Computed values

* As1 Ge1 P1 Zn1 [Cc]: HSE06 calculated lowest direct bandgap 1.63 eV, calculated electronic band gap Eg with SOC included 1.57 eV, volumetric mass density 4.73 g/cm^3, energy above the convex hull of competing phases 3 meV/atom
* ordered Mg0.4Cd0.2Zn0.4S [I-4m2], temperature: 300: Boltzmann equation in PBEsol mean κL at room temperature (BTE, PBEsol) 8.66 W/mK, smallest eigenvalue of κ_lat (PBEsol, phonon BTE, T = 300 K) 6.21 W/mK, PBEsol-BTE phonon thermal conductivity anisotropy factor (maximum/minimum) at room temperature 1.59, mean relative phonon linewidth at room temperature (BTE, PBEsol) 1.54 %, coherence fraction κC/κL at room temperature (PBEsol, BTE) 2.11 %